PBEsol predicts that TiO2 in P42/mnm (rutile-type structure, in shear on (110) along [001], other stresses relaxed) (remark: past the first instability in r2SCAN) has a true stress in shear at 3.5% strain of 4.18 GPa, a true stress in shear at 7% strain of 8.29 GPa, a true stress in shear at 10.5% strain of 12.3 GPa, a true stress in shear at 14% strain of 15.9 GPa, a true stress in shear at 17.5% strain of 18.9 GPa and a true stress in shear at 21% strain of 21.0 GPa.
PBEsol gives BP in F-43m (in shear on (111) along [-1-12], other stresses relaxed) a true stress in shear at 21% strain of 32.3 GPa, a true stress in shear at 24.5% strain of 36.2 GPa, a true stress in shear at 25.6% strain of 36.6 GPa and a true stress in shear at 28% strain of 35.3 GPa.